Crystal & Functional & Remark & log10 of the rate constant for desorption in s⁻¹ at 200 °C & log10 of the rate constant for desorption in s⁻¹ at 300 °C & log10 of the rate constant for desorption in s⁻¹ at 400 °C \\
\hline
cyclo[C(CH3)(SiH3)CHCHCHCH] adsorbed on Sc/Si-terminated ScSi(010) (axes c < a < b) & detailed balance with unit sticking on rev-vdW-DF2 & this method missed its lab check on binding energies; the program warned about an electronic state & -4.1 & -0.1 & 2.6 \\
CH₃F adsorbed on the Ir (211) facet & detailed balance with unit sticking on optB88-vdW//rev-vdW-DF2 & the same calculation in rev-vdW-DF2 missed its lab check on binding energies & 11.0 & 11.5 & 11.8 \\